Simulation summary

| Crystal | Space group | Theory | Fully spin-polarised energy range at the top of the valence band [eV] | Fully spin-polarised energy range at the bottom of the conduction band [eV] |
|---|---|---|---|---|
| triclinic V<sub>3</sub>SeI<sub>3</sub>Br<sub>4</sub> | P1 | r2SCAN+U+rVV10 | 0.15 | 1.36 |
| K$_2$SrUSe$_4$ | P2/m | r2SCAN+rVV10 | 1.08 | 0.96 |
| monoclinic IrSe<sub>2</sub>Br<sub>12</sub> | C2/m | r2SCAN+rVV10 | 0.14 | 1.51 |
| monoclinic CeLa<sub>2</sub>Na<sub>3</sub>S<sub>6</sub> | C2/m | r2SCAN+rVV10 | 2.01 | 0.06 |